Calculations on Ag5PdF8 (I-4) with r2SCAN yield an electron DOS mass mde of 15 m_0, a CB effective density of states at 300 K of 1.5e+21 cm⁻³, a separation between the lowest conduction band and the next one of the same spin of 1.11 eV, a ΔE from CBM to opposite-spin CBM of 1.03 eV, an effective mass of a hole (m*h) of 6.9 m_0 and a mh* (DOS) of 5.6 m_0.
Calculations on MoNiP (P-62m, No. 189) with r2SCAN yield an absolute value of the nuclear quadrupole coupling constant of nickel of 2.48 MHz and a highest nuclear quadrupole resonance frequency of nickel of 1.34 MHz.
Calculations on La2BrCl5 (Pm) with r2SCAN+rVV10 yield a calculated smallest valence-to-conduction band separation at the same k-point of 4.20 eV.
With r2SCAN+rVV10, we obtain for CsNp2Se6 (C2/m, No. 12) a magnetization M of 0.78 μ_B/atom.